According to HSE06 + one-dimensional multiphonon theory, interstitial W in α-Al2O3 (R-3c) (net spin 2 μB at charge +2 and 1 μB at charge +1) (remark: from an extrapolated curve; other routes probably dominate; depends on where the coupling is taken; such values missed their lab check badly, and real capture can be far faster) has an electron capture cross section by direct multiphonon emission at 300 K for the defect in charge state +2 of 1.6e-18 cm², an electron capture cross section by direct multiphonon emission at 150 K for the defect in charge state +2 of 2.3e-18 cm², an electron capture cross section by direct multiphonon emission at 450 K for the defect in charge state +2 of 2.3e-18 cm², an electron capture coefficient C_n at 300 K by direct multiphonon capture, initial charge state +2 of 3.1e-11 cm³/s and an apparent activation energy for thermally activated electron capture, from σ_n(T) near 300 K, capture at charge +2 of 0.01 eV.
At the HSE06 on r²SCAN geometries level, an O atom (bonded to 3 In and 1 Ga; 3.55 Å from the defect) at interstitial H (charge -1; as a hydroxyl; nearest metals In at 2.1 Å, In at 2.4 Å, In at 2.4 Å, In at 2.7 Å and In at 2.8 Å) in amorphous In-Ga-O with In:Ga = 2:1 (remark: such values missed their lab check; a learned potential made the glass; the structure isn't a minimum in HSE06; it may ionize in a larger cell; metals trap two of the electrons, and in HSE06 such forms are almost never as stable as charge +1) shows a C_Q(¹⁷O) of 1.51 MHz.
According to RPBE, Si diffusion along the Σ9 (114)[1-10] STGB in bcc Mo (remark: the same calculation in r2SCAN missed its lab check) has a diffusion activation energy along [1-10], including any defect formation of 1.97 eV and a diffusion activation energy along [22-1], including any defect formation of 3.68 eV.
According to RPBE on rescaled rev-vdW-DF2 geometries, a layer of atomic fluorine on the (100) surface of rhodium (5.2 × 10¹⁴ F atoms/cm²) (remark: the same calculation in rev-vdW-DF2 missed its lab check on pure metals) has an E_ads per F atom vs. gas-phase HF − ½ H2, negative when exothermic of 0.10 eV.
At the rev-vdW-DF2 level, CF2O adsorbed on Ir(100) shows a ZPE change on adsorption of -0.01 eV, a q_ads (Bader) of -0.62 e, a work function change upon adsorption at one adsorbate per 1.19 nm² of 0.41 eV and a highest unscaled harmonic adsorbate frequency ω_max of 1024 1/cm.
According to rev-vdW-DF2, the band of the Si-O stretch of OH bonded to Si (mixed with the bend of OH bonded to Si; motion of the slab's own bonds; the higher in wavenumber of 2 such; 2 modes per cell) at the reacting site before the step O-H* + (O)2MoCl3* → (O)3MoCl2* + HCl (earlier: MoCl5 binds at O-H and loses Cl as HCl, then the grafted group loses Cl as HCl to another O-H) on amorphous SiO2 with 4.1 OH per nm² (1.5 nm² cell) (remark: not checked against measurements; one small patch, and a learned potential made the glass) has an IR intensity per cell with the field normal to the surface of 21 km/mol.
At the HISS level, a V_Si-Cl_C pair in 4H-SiC (at the h site of C and the k site of Si, spin moment 2 μB in charge state +1 and 1 μB in charge state 0) (remark: the spin is unsure; such values missed their lab check) shows an energy released on relaxing charge state +1 from the equilibrium geometry of charge state 0 to its own of 0.42 eV, a HR factor, q = +1, starting at the q = 0 geometry of 6.0, an effective phonon frequency ħΩ for charge state +1 in the +1/0 configuration coordinate diagram of 63 meV, an energy released on relaxing charge state 0 from the equilibrium geometry of charge state +1 to its own of 0.44 eV, a HR factor, q = 0, starting at the q = +1 geometry of 6.1 and an effective phonon frequency ħΩ for charge state 0 in the +1/0 configuration coordinate diagram of 66 meV.
According to HSE06-D3(BJ) on r²SCAN+rVV10 geometries, one N atom on free-standing monolayer h-BN with a 21.8° tilt grain boundary of pentagons and heptagons containing B–B bonds (landed from the upper face, relaxed defect lacking up-down symmetry) has a total magnetization of 1 μ_B.
At the HSE06 on r²SCAN geometries level, SnO2 (tetragonal, P42/mnm) with 4.17% V occupancy of the Sn site (1.1×10²¹ cm⁻³) (periodically repeated neutral dopants, lattice constants fixed at the undoped r2SCAN values, no SOC) (remark: not checked against measurements) shows a mean energy of the third-lowest minority-spin V d level in the conduction band (above the valence band edge) of 5.77 eV, a bottom of the third-lowest minority-spin V d level in the conduction band (above the valence band edge) of 5.75 eV, a top of the third-lowest minority-spin V d level in the conduction band (above the valence band edge) of 5.85 eV, a filling of the third-lowest minority-spin V d level in the conduction band of 0.0 % and a share on V of the third-lowest minority-spin V d level in the conduction band of 38 %.
At the DFT-r2SCAN level, an H atom (neighbours Ga at 1.63 Å (which has 4 O), Zn at 1.80 Å (3 O); nearest O at 2.34 and 2.42 Å) at interstitial H (charge -1; as H on metal; nearest metals Ga at 1.6 Å, Zn at 1.8 Å, Ga at 2.8 Å, Ga at 2.9 Å and Ga at 3.0 Å) in a-InGaZnO (In:Ga:Zn = 1:4:1) (remark: such values missed their lab check, which had only other elements; a learned potential made the glass; usually not the lowest form at this charge) shows a quadrupolar coupling C_Q(²H) of 0.070 MHz and a η (EFG) of 0.18.
At the r²SCAN on HSE06 geometries level, a Si_Zr-F_O pair in m-ZrO2 (charge 0, spin 1/2, on the O site with 4 Zr at a mean 2.21 Å, about C1 symmetry, nucleus: Zr with 7 O at 2.05 to 2.28 Å, 3.43 Å from the atom with the most spin) (remark: this charge is never the stable one) shows a ⁹¹Zr nuclear quadrupole coupling constant (NQCC) of -18.4 MHz and a net spin within the atom's Voronoi cell of 0.012 electrons.
According to PBEsol on HSE06 geometries, a C_N-C_B pair in h-BN (No. 194) (spin-1/2 center in the -1 charge state, approximate point group C2v, lattice fixed to experiment) has a total spin population on the B atoms of 0.59 electrons, a total spin population on the C atoms of 0.33 electrons and a total spin population on the N atoms of 0.09 electrons.